First-principles data

PBEsol+SOC gives TiCu$_{2}$Pd (P4/mmm, no. 123) a calculated E$_{gap}$ of 0.00 eV.

HISS predicts that CuAl (Pm-3m) (+1.6% biaxial strain in the (001) plane) has a calculated E$_{gap}$ of 0.00 eV. As measured, unstrained CuAl (body-centered orthorhombic) has a band gap of 0 eV (metallic, no gap).